compound & system & theory & remark & energy of the oxidized interface relative to the stoichiometric one (uncorrected, referenced to O$_{2}$ at 0 K) [eV per O added] \\
\hline
Pca2_1 Hf$_{0.5}$Zr$_{0.5}$O$_{2}$(001) ferroelectric capacitor with Si-terminated CoSi$_{2}$(001) electrodes under short-circuit boundary conditions & 8 cation planes thick, ordered alloy, fluorite-type CoSi2 strained to fit the film, abrupt single-domain model, polarization counted from cubic fluorite, with 1/2 O added for each outermost cation at its top interface, polarized toward the top interface & RPBE on r2SCAN+rVV10 geometries & not checked against measurements; the electrode is strained by up to 5.1%; includes any change in the interface's reconstruction & -3.25 \\
metal-ferroelectric-metal stack of (111)-oriented Pca2_1 Hf$_{0.5}$Zr$_{0.5}$O$_{2}$ and Ir(111) electrodes at zero bias & 6 cation planes thick, ordered alloy, fcc Ir strained to fit the film, abrupt single-domain model, polarization counted from cubic fluorite, with 1 O added for each outermost cation at its top interface, polarized away from the top interface & r2SCAN+rVV10 & not checked against measurements; includes any change in the interface's reconstruction & -1.04 \\
(001)-oriented polar orthorhombic Hf$_{0.5}$Zr$_{0.5}$O$_{2}$ (space group Pca2_1) between short-circuited oxygen-terminated RuO$_{2}$(100) electrodes & 8 cation planes thick, ordered alloy, rutile RuO2 strained to fit the film, abrupt single-domain model, polarization counted from cubic fluorite, with 1/2 O added for each outermost cation at its top interface, polarized toward the top interface & RPBE on r2SCAN+rVV10 geometries & not checked against measurements; the reference film became distorted at an interface; includes any change in the interface's reconstruction & 0.01 \\